Computed values

Calculations on a neutral B vacancy (VB) (site 2 of 4) in FeNi₅B₆ in Amm2 (36-atom cell) with GGA-PBEsol yield a density of states within about 0.4 eV of the Fermi level of 0.411 states/eV per atom, a spin polarisation near the Fermi level of -5.84 %, a net spin moment of the cell of 2.197 μB and a largest spin moment on one atom of 0.807 μB.

Calculations on a neutral W-on-Na antisite (WNa) (site 2 of 3) in Na₃LiWO₅ in P-1 (40-atom cell) with HSE (remark: doubtful: differences from other cells or methods may come from unequal k-meshes, smearings or other settings) yield a largest spin moment on one atom of 1.192 μB.